Computed values

With PBEsol, we obtain for Sr6MgCdIr2O12 (R32) a magnetic moment of 0.09 μB/atom.
With PBEsol, we obtain for Sb on the Ge site in lithium orthogermanate (Li$_{4}$GeO$_{4}$) (Cmcm) (1/4 substitution) (remark: doubtful) a ΔE$_{sub}$ of 2.75 eV.
Calculations on SiGeC$_{2}$ (P$\bar{4}$m2) with PBEsol yield a volume per atom of 11.2 A^3/atom.
With PBEsol, we obtain for the (110) face of chromium tetraboride (CrB$_{4}$) (Immm) (film thickness 4.9 Å) (remark: doubtful) a mean nearest-neighbour distance of 1.750 Å, a height difference between the highest and lowest nuclei in the film of 3.118 Å and a shortest interatomic distance d$_{min}$ of 1.644 Å.
With r2SCAN, we obtain for BaSrCd4P4 (C2/m) a volume per atom of 24.9 A^3/atom.
With PBE+D3(BJ), we obtain for an atomically thin sheet of 3R-molybdenum disulfide (R3m) (layer count 3) (remark: doubtful) an electron effective mass of 0.76 m_e.
With PET-OMAD-S (machine-learned potential), we obtain for the (100) face of bct tin (I4/mmm) (film thickness 6.0 Å) a γ$_{surf}$ of 0.44 J/m2. When Sn (phase not stated) is measured, the mean surface energy is 0.685 J/m² (at high temperature, zero creep).
With rev-vdW-DF2, we obtain for an atomically thin sheet of Mo$_{2}$S$_{3}$Se (P2$_{1}$/m) (layer count 3) (remark: doubtful) an ionisation energy of 5.23 eV.
Calculations on TaSiC$_{2}$ (P6$_{3}$mc) with revPBE yield a DOS within ~0.4 eV of E$_{F}$ of 0.341 states/eV per atom.
Calculations on In$_{4}$Se$_{3}$S (P3m1) with PBE+D3(BJ) yield a cell length a of 3.997 Å and a lattice parameter c of 16.48 Å.
With PBEsol, we obtain for La on the Sr site in SrPd$_{5}$ intermetallic (P6/mmm) (1/6 substitution) a DOS within ~0.4 eV of E$_{F}$ of 0.821 states/eV per atom.
With r2SCAN+rVV10, we obtain for an atomically thin sheet of GeSb$_{2}$STe$_{3}$ (R3m) (layer number N = 1) a calculated E$_{g}$ (direct) of 0.581 eV.